PBEsol gives Mo2PbCaO8 (I-4) a static dielectric constant of 17.

PBEsol predicts that LuY2LaO6 (P3m1) ((0001) biaxial strain, ε = -1%) has a static dielectric constant of 21.

r2SCAN predicts that InYSe3 (R3c) has a static dielectric constant of 21.

PBEsol gives TlScF6 (R-3) (+3.6% uniaxial strain along [0001], other dimensions held) a static dielectric constant of 8.

PBEsol predicts that Al8P7As (P3m1) has a static dielectric constant of 11.

LDA gives ScSrBaSbO6 (F-43m) a static dielectric constant of 33.

r2SCAN gives Lu2Cl3I3 (P-6) a static dielectric constant of 7.

r2SCAN predicts that BeK2Rb2AsP (R3m) has a static dielectric constant of 8.

r2SCAN predicts that HgGa2S2Se2 (C2) (+1.5% shear strain between [100] and [010]) has a static dielectric constant of 12.

Experimentally, unstrained Sr2AlNbO6 (Fm-3m) has a static permittivity of 19 (ceramic, at 8.3 GHz, sintered in oxygen). r2SCAN gives double perovskite strontium aluminum niobate (+4.5% [111] uniaxial strain, lateral dimensions fixed) a static dielectric constant of 36.

PBEsol predicts that Cu6TaVTe8 (P-4m2) (remark: doubtful) has a static dielectric constant of 12.

PBEsol predicts that IrKO2 (P63/mmc) has a static dielectric constant of 9.